Calculated properties

The etch step (*Ge)(*Si)GeF2 + HF(g) + H2O(g) → (*Si)GeF3 + *GeH + H2O(g) (HF breaking the Ge-Ge back bond, with H2O as the proton's relay; once the site has reacted with 1 HF) on (2×1)-reconstructed Si0.5Ge0.5(100) surface with each dimer atom terminated by one hydrogen atom (at the Ge (initially F 1.75/1.77 Å, Si 2.39 Å, Ge 2.42 Å) where the 2.42 Å bond breaks, 1.22 nm² cell area) was studied in transition-state theory on rev-vdW-DF2//r2SCAN+rVV10 (remark: r2SCAN+rVV10 missed its lab check on barriers; one random arrangement of the alloy), where its log10 of the rate constant of crossing the barrier in s⁻¹ (from the adsorbed state, 25 °C) equals -15.3, its log10 of the rate constant of crossing the barrier in s⁻¹ (from the adsorbed state, 250 °C) equals -3.7 and its log10 of the rate constant of crossing the barrier in s⁻¹ (from the adsorbed state, 600 °C) equals 2.5.
The reaction O-H* + O-Ti(NMe2)3* → (O)2Ti(NMe2)2* + HNMe2 (later ligand exchange; following O-H* + Ti(NMe2)4 → O-Ti(NMe2)3* + HNMe2; the grafted Ti is bonded to one O and one OH of the surface) on hydroxylated hexagonal La2O3(0001), with 10.0 OH per nm² (1.20 nm² cell) was studied in transition-state theory on RPBE//r2SCAN+rVV10 (remark: r2SCAN+rVV10 missed its lab check on barriers), where its log10 of the rate constant of crossing the barrier in s⁻¹ (100 °C) equals 11.7, its log10 of the rate constant of crossing the barrier in s⁻¹ (200 °C) equals 11.9, its log10 of the rate constant of crossing the barrier in s⁻¹ (300 °C) equals 12.1 and its log10 of the rate constant of crossing the barrier in s⁻¹ (400 °C) equals 12.2.
Within transition-state theory on r2SCAN+rVV10, the reaction Si-H* + PCl3 → Si-PCl2* + HCl (ligand exchange on a hydrogen-ended surface) on Si(100)-(2×1), with one H on each dimer atom (1.18 nm² cell) (remark: not checked against measurements; a lower path may exist) is found to have a log10 of the rate constant of crossing the barrier in s⁻¹ (from the adsorbed state, 300 °C) of -3.1 and a log10 of the rate constant of crossing the barrier in s⁻¹ (from the adsorbed state, 400 °C) of -0.7.
Within transition-state theory on rev-vdW-DF2//r2SCAN+rVV10, the reaction Ga(C2H5)3(g) + H* → Ga(C2H5)2* + C2H6(g) (exchange with a surface group; the molecule's C atom bonds to the surface group's H atom, and the rest of the molecule stays on the surface) at a surface N atom on hydrogen-terminated InN(000-1) surface (75% H coverage of the top-layer atoms, lateral cell area 1.30 nm²) (remark: not checked against measurements) is found to have a log10 of the rate constant of crossing the barrier in s⁻¹ (from the adsorbed state, 400 °C) of 4.4, a log10 of the rate constant of crossing the barrier in s⁻¹ (from the adsorbed state, 550 °C) of 6.0 and a log10 of the rate constant of crossing the barrier in s⁻¹ (from the adsorbed state, 700 °C) of 7.2.
The reaction O-H* + Ti(NMe2)4 → O-Ti(NMe2)3* + HNMe2 (first ligand exchange) on 4H-SiC(0001), with one OH on each top Si atom (0.98 nm² cell) was studied in transition-state theory on ωB97M-V//r2SCAN+rVV10 (remark: r2SCAN+rVV10 missed its lab check on barriers; on the hexagonally stacked one of this polytype's two terraces), where its log10 of the rate constant of crossing the barrier in s⁻¹ (from the adsorbed state, 100 °C) equals 9.1, its log10 of the rate constant of crossing the barrier in s⁻¹ (from the adsorbed state, 200 °C) equals 9.8, its log10 of the rate constant of crossing the barrier in s⁻¹ (from the adsorbed state, 300 °C) equals 10.2 and its log10 of the rate constant of crossing the barrier in s⁻¹ (from the adsorbed state, 400 °C) equals 10.5.
The reaction O-H* + O-WF5* → (O)2WF4* + HF (later ligand exchange; following O-H* + WF6 → O-WF5* + HF; the grafted W is bonded to one O of the surface) on α-cristobalite SiO2(101) terminated by 4.9 non-geminal single silanol groups per nm² (1.63 nm² supercell) was studied in transition-state theory on HSE06-D3(BJ)//r2SCAN+rVV10 (remark: r2SCAN+rVV10 missed its lab check on barriers), where its log10 of the rate constant of crossing the barrier in s⁻¹ (100 °C) equals -7.1, its log10 of the rate constant of crossing the barrier in s⁻¹ (200 °C) equals -3.2, its log10 of the rate constant of crossing the barrier in s⁻¹ (300 °C) equals -0.6 and its log10 of the rate constant of crossing the barrier in s⁻¹ (400 °C) equals 1.2.
The ligand transfer F* + GaCl3 → Cl* + GaFCl2, which hands Cl to a top Zr atom (originally bonded to 6 F) on β-phase ZrF4(100) (1.54 nm² supercell) was studied in transition-state theory on ωB97M-V//r2SCAN+rVV10 (remark: r2SCAN+rVV10 missed its lab check on barriers; a higher saddle may lie on the way; the products lie above the transition state), where its log10 of the rate constant of crossing the barrier in s⁻¹ (from the adsorbed state, 150 °C) equals 6.3, its log10 of the rate constant of crossing the barrier in s⁻¹ (from the adsorbed state, 250 °C) equals 7.4 and its log10 of the rate constant of crossing the barrier in s⁻¹ (from the adsorbed state, 350 °C) equals 8.1.
Within transition-state theory on r2SCAN+rVV10, the reaction AlMe* → Al* + Me* (further dissociation; following AlMe3 → AlMe2* + Me* and then AlMe2* → AlMe* + Me*; the grafted Al is bonded to three Co of the surface) on adsorbate-free Co(0001) (0.84 nm² supercell) (remark: not checked against measurements) is found to have a log10 of the rate constant of crossing the barrier in s⁻¹ (100 °C) of -4.9, a log10 of the rate constant of crossing the barrier in s⁻¹ (200 °C) of -1.3, a log10 of the rate constant of crossing the barrier in s⁻¹ (300 °C) of 1.0 and a log10 of the rate constant of crossing the barrier in s⁻¹ (400 °C) of 2.6.